Calculated properties

DFT-r2SCAN run on Cu21Si2Ge (Immm) finished: ρ_calc = 8.708 g/cm^3, average nearest-neighbour interatomic distance = 2.520 angstrom, length of lattice vector a = 5.081 angstrom, b = 7.205 angstrom, lattice constant c = 15.24 angstrom, mean interatomic distance between silicon and its 12 nearest neighbouring atoms = 2.529 angstrom
PET-OMat-S (machine-learned potential) run on In2HgTe2 (P-1), indium-site cadmium (next to 2 Hg and 4 Te), 1 in 12 finished: energy of substitution = 0.01 eV
DFT-HSE06 run on ordered WS0.5Te1.5 (Pmn21), neutral tungsten vacancy defect (next to 6 Te), 24-atom cell finished: calculated gap between the highest occupied and lowest unoccupied levels = 0.000 eV
DFT (LDA) run on ZrV3C4 (R-3m), neutral vanadium vacancy defect (site 1 of 2), 32-atom cell, from the pure elements (remark: doubtful: it includes the strain energy of another functional's geometry) finished: E_form = 6.50 eV
DFT-r2SCAN run on Y3Zn9Al2 (C2/m), aluminum-site cadmium, 1 in 4 finished: energy of substitution = 0.40 eV
DFT (LDA) run on ε-nickel nitride, nickel-site cobalt, 1 in 18 (remark: doubtful: it includes the strain energy of another functional's geometry) finished: energy of substitution = 0.03 eV
DFT-HSE06 run on Sr3Lu2O5Te (P4/mmm) finished: length of lattice vector a = 4.304 angstrom, lattice constant c = 11.33 angstrom, ρ_calc = 6.490 g/cm^3, average nearest-neighbour interatomic distance = 2.429 angstrom, mean interatomic distance between strontium and its 4 nearest neighbouring atoms = 2.737 angstrom
DFT (LDA) run on Pt2Sn3 (P63/mmc), tin-site aluminum (10-fold site), 16.7% Al finished: D(E) averaged from about 0.4 eV below to about 0.4 eV above EF = 0.315 states/eV per atom
DFT-HSE06 run on Co3Si, (100) slab, about 8 Å thick, with Ni for the outermost Co finished: calculated VBM–CBM gap = 0.00 eV
PET-MAD-S 1.6 (machine-learned potential) run on CsKNH5 (Cm) finished: volume per atom = 17.9 A^3/atom
DFT-HSE06 run on Sr2CaP4(010) slab (Fdd2), 4.3 Å film finished: calculated VBM–CBM gap = 2.07 eV
MACE-MPA-0 (machine-learned potential) run on MgTi5Ni6 (Immm) finished: volume per atom = 13.9 A^3/atom